{"formula": "Hf6RuAl2", "sg": "P-62m", "case": "neutral Hf vacancy (13-fold site), 27-atom cell", "xc": "r²SCAN", "density of states within about 0.4 eV of the Fermi level [states/eV per atom]": 0.895}
{"formula": "Pt3Al", "sg": "I4/mcm", "case": "As substituting for Al, 1 in 8", "xc": "optB88-vdW", "density of states within about 0.4 eV of the Fermi level [states/eV per atom]": 0.473}
{"formula": "Ni3Si", "sg": "Pm-3m", "case": "Re substituting for Si, 1 in 8", "xc": "optB88-vdW", "density of states within about 0.4 eV of the Fermi level [states/eV per atom]": 0.647}
{"formula": "Nb5B2As", "sg": "Fmmm, no. 69", "case": "neutral V(Nb) (3-fold site), 32-site supercell", "xc": "HSE12s", "density of states within about 0.4 eV of the Fermi level [states/eV per atom]": 0.300}
{"formula": "V5Ga2Si", "sg": "I4/mcm", "case": "Al substituting for Ga, 12.5% Al", "xc": "optPBE-vdW", "density of states within about 0.4 eV of the Fermi level [states/eV per atom]": 0.631}
{"formula": "In5Al", "sg": "Fmmm, no. 69", "case": "Ga(Al), 1 of 4 replaced", "xc": "GGA-PBEsol", "density of states within about 0.4 eV of the Fermi level [states/eV per atom]": 0.429}
{"formula": "HfNbPt2Ge2", "sg": "Pmn21", "xc": "r²SCAN", "density of states within about 0.4 eV of the Fermi level [states/eV per atom]": 0.449, "energy of mixing from HfPtGe and NbPtGe in the Pnma structure [meV/atom]": 3.198}
{"formula": "Ge5Si5C2", "sg": "P1", "xc": "HSE06", "density of states within about 0.4 eV of the Fermi level [states/eV per atom]": 0.062}
{"formula": "Au2LiPO4", "sg": "I-4, no. 82", "xc": "vdW-DF3-opt1", "density of states within about 0.4 eV of the Fermi level [states/eV per atom]": 0.450}
{"formula": "Y3Cu8Ga", "sg": "Cm, no. 8", "xc": "HSE06", "density of states within about 0.4 eV of the Fermi level [states/eV per atom]": 0.421}
{"formula": "WTi2C2Si", "sg": "P3m1, no. 156", "xc": "r²SCAN", "density of states within about 0.4 eV of the Fermi level [states/eV per atom]": 0.377}
{"formula": "Zr5Ga4", "sg": "P63/mcm, no. 193", "xc": "r²SCAN", "density of states within about 0.4 eV of the Fermi level [states/eV per atom]": 0.842}
{"formula": "ordered AlAs0.5Sb0.5", "sg": "Cm, no. 8", "xc": "TM", "density of states within about 0.4 eV of the Fermi level [states/eV per atom]": 0.312}
{"formula": "BaIrRhB2", "sg": "I-4m2, no. 119", "xc": "SCAN", "density of states within about 0.4 eV of the Fermi level [states/eV per atom]": 0.244}
{"formula": "awaruite (Ni3Fe)", "case": "Au(Ni), 1 of 24 replaced", "xc": "r²SCAN", "density of states within about 0.4 eV of the Fermi level [states/eV per atom]": 0.636, "spin polarisation near the Fermi level [%]": -58.14, "net spin moment of the cell [μB]": 41.65, "largest spin moment on one atom [μB]": 3.234}
{"formula": "Ca2AgGa6Sn", "sg": "P-4m2, no. 115", "xc": "optB88-vdW", "density of states within about 0.4 eV of the Fermi level [states/eV per atom]": 0.257}
{"formula": "InAuAs2", "sg": "P-1", "xc": "r²SCAN", "density of states within about 0.4 eV of the Fermi level [states/eV per atom]": 0.224}
{"formula": "Au5Sn", "sg": "R32", "case": "Lu substituting for Au (next to 10 Au and 2 Sn), 1 in 20", "xc": "HSE06", "density of states within about 0.4 eV of the Fermi level [states/eV per atom]": 0.268}
{"formula": "TaNb4CN4", "sg": "I4mm", "xc": "r2SCAN-L", "remark": "doubtful: the average over energy may be far from the value at the Fermi level itself, and can even change the other way", "density of states within about 0.4 eV of the Fermi level [states/eV per atom]": 0.398}
{"formula": "NiAg5Au2In16", "sg": "I222, no. 23", "xc": "GGA-PBEsol", "density of states within about 0.4 eV of the Fermi level [states/eV per atom]": 0.377, "energy of mixing from Ag3AuIn8 and Ni3AuIn8 in the Ibam structure [meV/atom]": 6.999}
{"formula": "La2Ni4GaSi3", "sg": "P-4m2", "case": "neutral La-on-Ni antisite (site 3 of 3), 30-atom cell", "xc": "HSE06", "density of states within about 0.4 eV of the Fermi level [states/eV per atom]": 0.454}
{"formula": "HfPtSe2Te2", "sg": "P-3m1, no. 164", "case": "S(Te), 1 of 8 replaced", "xc": "vdW-DF2", "density of states within about 0.4 eV of the Fermi level [states/eV per atom]": 0.190}
{"formula": "InAu7Ge2", "sg": "I4/mmm, no. 139", "xc": "HSE06", "remark": "doubtful: it relaxed to a cell whose proportions differ from the given one's by over 8%", "density of states within about 0.4 eV of the Fermi level [states/eV per atom]": 0.256}
{"formula": "AuCu4Zn4", "sg": "I4/mmm", "xc": "HSE06", "density of states within about 0.4 eV of the Fermi level [states/eV per atom]": 0.234}
{"formula": "Ge3Si2C", "sg": "P3m1", "case": "neutral Si-on-Ge antisite (next to 1 C), 54-atom cell", "xc": "GFN1-xTB (tight binding)", "density of states within about 0.4 eV of the Fermi level [states/eV per atom]": 0.136}
{"formula": "FeNb2S6", "case": "Se(S) (site 1 of 3) in a sheet, 1 of 18 replaced", "xc": "r²SCAN", "density of states within about 0.4 eV of the Fermi level [states/eV per atom]": 0.201, "spin polarisation near the Fermi level [%]": -17.76, "net spin moment of the cell [μB]": 7.424, "largest spin moment on one atom [μB]": 2.549}
{"formula": "PdF3", "sg": "P321, no. 150", "xc": "HSE06", "remark": "doubtful", "density of states within about 0.4 eV of the Fermi level [states/eV per atom]": 0.240}
{"formula": "ordered NbWS3.5Te0.5", "sg": "P3m1, no. 156", "case": "neutral S(W) (site 2 of 2), 36-site supercell", "xc": "HSE06+D3(BJ)", "remark": "doubtful: the cells may differ in a second way, such as a distortion that only some of them made, so their differences needn't come from the stated change", "density of states within about 0.4 eV of the Fermi level [states/eV per atom]": 0.290}
{"formula": "SrPd2In", "sg": "R-3m, no. 166", "xc": "GGA-PBEsol", "density of states within about 0.4 eV of the Fermi level [states/eV per atom]": 0.475}
{"formula": "La3ZnN", "sg": "R-3c, no. 167", "case": "B(N), 1 of 6 replaced", "xc": "GGA-PBEsol", "density of states within about 0.4 eV of the Fermi level [states/eV per atom]": 0.821}
{"formula": "Ti3Ir2Sn3", "sg": "P-62m, no. 189", "case": "Sc(Ti), 1 of 9 replaced", "xc": "r²SCAN", "density of states within about 0.4 eV of the Fermi level [states/eV per atom]": 0.663}
{"formula": "W3Ti5Si8", "sg": "Pmm2", "case": "neutral Ti vacancy (site 3 of 3), 32-atom cell", "xc": "HSE06", "density of states within about 0.4 eV of the Fermi level [states/eV per atom]": 0.388}